Q: What does r2SCAN+rVV10 give for the reaction tBuCOOH → C5H9O2* + H* (by C-H scission; tBuCOOH = pivalic acid) on clean ruthenium (0001) surface (cell footprint 1.01 nm²) (remark: this method missed its lab check on barriers)?
A: The E$_{TS}$ − E$_{IS}$, with the adsorbed state as initial state (IS) is 0.87 eV and the apparent barrier (transition state vs. separated reactants) is -0.41 eV.

Q: What does HSE06 on r2SCAN+rVV10 geometries give for polar orthorhombic (Pca21) Hf0.5Zr0.5O2 with Y on 6.25% of the cation sites, Gd on 6.25% of the cation sites and compensating vacancies on 3.12% of the O sites (stress-free, one quasi-random Hf14Zr14Y2Gd2O62 cell, lowest unconstrained path found for polarization reversal in 32 formula units) (remark: 4f levels left out)?
A: The calculated bandgap (at the transition state) is 4.90 eV.

Q: What does optB88-vdW//rev-vdW-DF2 give for the reaction Ru(tmm)(CO)3(g) + 2 SiH3Cl(g) → RuSi(s) + SiCl2(g) + 2 C2H4(g) + 3 CO(g) + 2 H2(g) (tmm: trimethylenemethane) (remark: this method missed its lab check, putting depositions too far uphill)?
A: The ΔE$_{el}$ for the reaction is 2.76 eV, the free energy of reaction, ΔG$_r$, at 200 °C and a partial pressure of 1 bar for each gas is -0.84 eV, the free energy of reaction, ΔG$_r$, at 300 °C and a partial pressure of 1 bar for each gas is -1.55 eV and the free energy of reaction, ΔG$_r$, at 400 °C and a partial pressure of 1 bar for each gas is -2.24 eV.

Task: estimate the harmonic transition-state theory on rev-vdW-DF2 result for MoO(NH)* → Mo(OH)N* on the Mo/N-terminated β-Mo$_2$N(001) surface (remark: this method missed its lab check on barriers).
Answer: log10 of the forward rate constant in s⁻¹ at 200 °C -15.5, log10 of the forward rate constant in s⁻¹ at 300 °C -10.4, log10 of the forward rate constant in s⁻¹ at 400 °C -6.9 and base-10 logarithm of the reverse reaction rate constant in s⁻¹ at 300 °C -3.8

Q: What does harmonic transition-state theory on r2SCAN+rVV10//rev-vdW-DF2 give for CH$_3$C(CH$_2$)CH$_3$* → CH$_3$CCH$_3$* + CH$_2$* on Si-terminated tetragonal WSi$_2$(112) (remark: the same calculation in rev-vdW-DF2 missed its lab check on barriers; the surface itself rearranges)?
A: The log10 of the reverse rate constant in s⁻¹ at 300 °C, per site at unit coverages is 1.1.

Q: What does ωB97M-V//ωB97X-D3(BJ) give for gaseous IrCp(py) (name: (cyclopentadienyl)(pyridine)iridium) (remark: not checked against measurements)?
A: The vertical ionisation energy (VIE) is 7.46 eV and the adiabatic ionisation potential (AIP) for forming the rearranged cation is 6.70 eV.

Task: estimate the scalar-relativistic PBE0 result for a pair of neutral Xe and Hf atoms in vacuum (CM-frame energies, classical scattering off the repulsive wall of the lowest electronic state found) (remark: not checked against measurements).
Answer: cross section for momentum transfer at an energy of 100 eV 6.03 Å², cross section for momentum transfer at an energy of 300 eV 3.76 Å², cross section for momentum transfer at an energy of 1000 eV 2.11 Å² and cross section for momentum transfer at an energy of 3000 eV 1.18 Å²

Task: estimate the PBEsol on r2SCAN geometries result for an excess Ca atom in non-crystalline InGaZnO$_4$ (q = +2, cell-to-cell mean) (remark: not checked against measurements; a learned potential made the glass; a lower path may be missing).
Answer: ΔE‡ for 10 Å migration from the lowest-energy site 2.74 eV

Task: estimate the LAK on r2SCAN geometries result for an In atom (neighbours O at 2.01, 2.06, 2.13 and 2.13 Å; nearest metal In at 3.17 Å; 2.3 Å from the defect) at an O vacancy (charge +1; the missing O was bonded to 2 In and 1 Zn; nearest metals Zn at 1.9 Å, In at 2.3 Å, In at 2.5 Å, Ga at 3.1 Å and Ga at 3.8 Å) in amorphous InGaZnO4 of low density (5.24 g/cm³) (remark: a learned potential made the glass; this form is never the stable one in HSE06).
Answer: s-projected atomic spin population (PAW sphere) 0.009 electrons, p component of the local spin magnetization in the PAW sphere 0.003 electrons and d-projected spin population within the atomic PAW sphere 0.005 electrons

Task: estimate the HSE06-D3(BJ)//r2SCAN+rVV10 result for the reaction SiH3* + H* → SiH2* + H2(g) (elimination from an adsorbed fragment; the group's H leaves with the other site's H) at two neighbouring atoms of a step's edge (Si-SiH3 and Si-H) on otherwise H-terminated Si(001)-(2×1) with nonrebonded SB steps (cell cross-section 4.73 nm² parallel to the surface) (remark: not checked against measurements; other bonds change too; the path's product lies well above the lowest).
Answer: net reaction energy to the desorbed, separated products 2.24 eV, surface reaction energy excluding product desorption 2.18 eV and energy required to desorb the gaseous product 0.06 eV

Task: estimate the RPBE//r2SCAN+rVV10 result for the reaction Hf(tfac)2* + Htfac(g) → Hf(tfac)3* + H* (on O) (tfac = trifluoroacetylacetonate) at a top Hf atom (originally bonded to 6 O) on pristine monoclinic HfO$_2$(-111) (simulation cell with a 1.31 nm² cross-section parallel to the surface) (remark: not checked against measurements; a state may be metastable; crowded by its periodic images; the last uptake includes an O atom's return to its site).
Answer: ligand-uptake reaction energy 1.15 eV

Q: What does scalar-relativistic r2SCAN give for a pair of neutral Kr and Ba atoms in vacuum (lowest electronic state found, head-on collision, vs. center-of-mass energy) (remark: not checked against measurements)?
A: The closest-approach distance at 1 eV is 2.680 Å, the closest-approach distance at 3 eV is 2.352 Å, the closest-approach distance at 10 eV is 1.988 Å, the closest-approach distance at 30 eV is 1.648 Å, the closest-approach distance at 100 eV is 1.275 Å and the closest-approach distance at 300 eV is 0.963 Å.

Q: What does HSE give for C1 Ga1 Sc3 (Pm-3m) (r2SCAN-optimized geometry) (remark: its Fermi surface is small, so slight doping could change this greatly)?
A: The G/A (ballistic) across (001) is 0.0337 ×10¹⁵ S/m², the G/A (ballistic) across (110) is 0.0306 ×10¹⁵ S/m² and the G/A (ballistic) across (111) is 0.0312 ×10¹⁵ S/m².

Task: estimate the DFT-LDA result for wurtzite-structure GaN containing 12.5 at.% magnesium and 12.5 at.% zirconium relative to total cations (zero pressure, single Ga$_{36}$Mg$_6$Zr$_6$N$_{48}$ SQS realization, lowest switching path found with all atoms free to move independently, 48 f.u.) (remark: not checked against measurements).
Answer: polarisation switching barrier 86.8 meV per formula unit

Task: estimate the ωB97M-V//ωB97X-D3(BJ) result for gaseous GeFBr (name: bromofluorogermylene).
Answer: Br 4p AO contribution to the ionized MO (vertical ionization) 54 %, Ge 4s AO contribution to the ionized MO (vertical ionization) 21 %, Ge 4p AO contribution to the ionized MO (vertical ionization) 15 %, F 2p AO contribution to the ionized MO (vertical ionization) 8 % and hole-orbital RMS radius (vertical ionisation) 1.9 Å

Q: What does r2SCAN on r2SCAN+rVV10 geometries give for an S atom (in C2H5S; bonded to C, and to 2 Hf of the surface) of the adsorbed product of the step OH* + EtSH → SEt* + H2O on hydroxylated m-HfO$_2$(-111) slab with 2.3 singly coordinated and 2.3 bridge-bonded OH groups per nm² of surface (adsorbed at a surface density of 0.76 × 10¹⁴ per cm²) (remark: the product may have lower forms)?
A: The ground-state q$_{Bader}$(S) is -0.62 e, the final-state Bader charge of S, including the core-hole charge is -0.35 e and the adsorbate Bader electron gain in the core-hole state (overstates charge transfer) is 0.34.